Computed values

Compound, Symmetry, Case, expt., Functional, Remark, Result
Nd3Er4Pt3, "P63mc, #186", -, -, r²SCAN, 4f moments left out, net spin moment 0.23 μ_B/atom
Hf8Cd2Al2N5, "P-3m1, #164", -, -, r²SCAN, -, heat of formation -1.22 eV/atom
Cs3CaSn2Br9, "Ima2, #46", -, -, GLLB-SC, -, computed bandgap Eg from the GLLB-SC potential 2.13 eV
Ga2Ge2O7, P21/c, -, -, r²SCAN, -, hole effective mass in the heaviest direction 14.47 m0; splitting between the top two valence bands at the VBM 0.06 eV; minimum splitting between the top two valence bands near the VBM 0.00 eV; absolute VBM offset between spin channels 0.00 eV
Tl2Si2O5, "Fm-3m, #225", -, -, HSE06, -, computed band gap 4.03 eV
Ca4MgTeSe4, "I4/m, #87", -, -, r2SCAN+rVV10, -, rigidity modulus 35 GPa; E-modulus 86 GPa
silica, "R-3, #148", -, "SiO2 (quartz, P3121): band gap = 9.3 eV (single crystal, 298 K, indirect)", r²SCAN, -, computed band gap 6.50 eV
(15-1) SnSi9 surface, "Cc, #9", -, -, r²SCAN, may be polar, E_surf 1.48 J/m²
RbYO2, "P63/mmc, #194", -, -, r²SCAN, -, ρ 5.03 g/cm3; cohesive energy per atom 5.59 eV/atom
BaCrO4, I41/a, "(001) surface, no spin", -, r²SCAN, -, ionization potential (IP) 6.94 eV
LiBa3SiTe4I3, "P63, #173", -, -, HSE06, -, volume 38.8 Å³/atom
(10-14) LiNbO3-type magnesium metastannate surface, -, -, -, r²SCAN, may be polar, E_surf 1.98 J/m²
magnesium dimolybdate, "Pa-3, #205", -, -, HSE06, -, computed band gap 5.11 eV
HfCo2B2, "I4/mmm, #139", -, -, r²SCAN, -, net spin moment 0.00 μ_B/atom
CaBi2Te4, "R-3m, #166", -, -, r2SCAN+rVV10, -, volume 34.4 Å³/atom
Gd8V7O24, "P-1, #2", -, -, r2SCAN+U, -, ρ 7.27 g/cm3; decomposition energy ΔEd (compound minus competing phases) 29 meV atom⁻¹
Sr3Fe2TiO8, "P4/mmm, #123", -, -, r2SCAN+U, -, largest atom-resolved magnetic moment 3.74 μB; saturation magnetization 0.00 T; energy gain of the FM state over the most stable alternative spin configuration -230 meV per magnetic atom
GdCu31O48, "R3, #146", -, -, r2SCAN+U, -, volume 9.6 Å³/atom
BiGaHf2Ti4O16, P-1, -, -, r2SCAN+rVV10, -, rigidity modulus 82 GPa; E-modulus 214 GPa
La5Tl2, C2/c, (110) surface, -, r²SCAN, "on (110), next to La", r2SCAN CH4* dissociation barrier 0.69 eV; dissociative adsorption barrier of gas-phase CH4 (r2SCAN) 0.52 eV; r2SCAN dissociative adsorption energy of CH4 (adjacent fragments) -1.07 eV; TS energy for CH4 bond scission calculated with the r2SCAN meta-GGA 0.52 eV
Al2Si2Se7, "C2, #5", -, -, r²SCAN, -, B0 28 GPa
calcite-type gallium borate, -, -, -, HSE06, -, computed minimum direct band gap 6.21 eV
BeAl2SiO6, C2, -, -, r2SCAN+rVV10, -, heat of formation -3.17 eV/atom
BaCaZn, "P-3m1, #164", -, -, r²SCAN, the magnetic order is undecided, largest atom-resolved magnetic moment 0.09 μB; saturation magnetization 0.02 T; absolute DOS spin polarization at EF 30 %